First-principles data

Formula; Case; Theory; Distance between the Al-Ni neighbours that the load stretches most (at the highest stress) [Å]; Largest pore radius at the highest stress, measured to nuclear positions [Å]; max. lateral slip, neighbouring atoms, at peak stress [Å]
Σ5 (210)[001] symmetric tilt grain boundary in CsCl-type NiAl; pulled along its normal at 0 K with the lateral lattice held, 88-site bicrystal 5.7 Å across at its narrowest with boundaries 14 Å apart, 450 eV cutoff, strain counted from the clean bicrystal's length; DFT-r2SCAN; 3.47; 2.2; 0.4